Within MACE-MPA-0 (machine-learned potential), a neutral La vacancy (site 3 of 3) in La7Bi3N2 in I4/mmm (24-atom cell, from the pure elements) is found to have a formation energy of 1.1 eV.
Within hybrid DFT (HSE06), Ba3SrAu4 in Im-3m is found to have a density of states within about 0.4 eV of the Fermi level of 0.665 states/eV per atom.
NiPt5Ge3 in Amm2, orthorhombic was studied in PET-OMat-S (machine-learned potential), where its shear modulus (Hill average) equals 36.42 GPa, its Young's modulus (Hill average) equals 101.8 GPa, its Poisson's ratio (Hill average) equals 0.398, its longitudinal speed of sound in a polycrystal equals 3.774 km/s, its transverse speed of sound in a polycrystal equals 1.555 km/s and its elastic Debye temperature equals 210.9 K.
Within DFT (PBEsol), BiCaS2Br (110) in C2/m, monoclinic (7.7 Å film) is found to have a computed smallest direct gap of 2.263 eV.
Sr3BaLiB3N6 in R-3m, rhombohedral was studied in PET-OMAD-S (machine-learned potential), where its shear modulus (Hill average) equals 51.18 GPa, its Young's modulus (Hill average) equals 124.9 GPa, its highest zone-centre vibration of the computed cell equals 1661 cm⁻¹, its Poisson's ratio (Hill average) equals 0.220, its longitudinal speed of sound in a polycrystal equals 5.854 km/s and its transverse speed of sound in a polycrystal equals 3.506 km/s.
A Zr dopant on a Hf site in Hf2LaNaO6 in Imm2, orthorhombic (1 in 8) was studied in hybrid DFT (HSE06) (remark: doubtful: it includes the strain energy of another functional's geometry), where its substitution energy equals 0.4 eV.
AlGa3SeTe5 (010) in Cm, monoclinic (4.1 Å film) was studied in DFT-LDA, where its computed band gap equals 1.4 eV.
A thin film exposing the (101) face of MgBa (about 12 Å thick) was studied in hybrid DFT (HSE06), where its computed band gap equals 0.0 eV.
RhCaAsF (100) in P4/nmm, tetragonal (10.0 Å film) was studied in DFT (PBEsol), where its density of states within about 0.2 eV of the Fermi level equals 0.227 states/eV per atom.
Within MACE-MPA-0 (machine-learned potential), a Ga dopant on a Ge site (9-fold site) in Ni6ScGe4 in P-6m2, hexagonal (1 in 12) is found to have a substitution energy of 0.1 eV.
Within hybrid DFT (HSE06), the (010) surface of LaY3S6 in P21/m (4.0 Å film) is found to have a computed band gap of 3.7 eV.
Ga2MoNb2 (100) in P4/mbm, tetragonal (13.5 Å film) was studied in DFT (r2SCAN), where its density of states within about 0.2 eV of the Fermi level equals 0.589 states/eV per atom.